According to r2SCAN, NbFe6Ge6 (niobium iron germanide) [P6/mmm, no. 191] has a bulk modulus K of 148 GPa. According to PBEsol, Pt7Ge (platinum germanide) [Fm-3m, no. 225] has a bulk modulus K of 262 GPa. According to r2SCAN, the Y-Cd-In compound Y2CdIn [Fm-3m, no. 225] has a bulk modulus K of 63 GPa. At the r2SCAN level, ZrTa3C4 [I4/mmm] shows a bulk modulus K of 312 GPa. According to r2SCAN, Sc4ZrN5 (scandium zirconium nitride) [I4/mmm, no. 139] has a bulk modulus K of 225 GPa. According to r2SCAN, Ba3Ta4O12 (barium tantalum oxide) [Im-3m, no. 229] has a bulk modulus K of 204 GPa. According to r2SCAN, N2 O11 Sr2 Ti6 [Cm, no. 8] has a bulk modulus K of 145 GPa. According to r2SCAN+rVV10, BaIn2P2 (barium indium phosphide) [P21/m, no. 11] has a bulk modulus K of 47 GPa.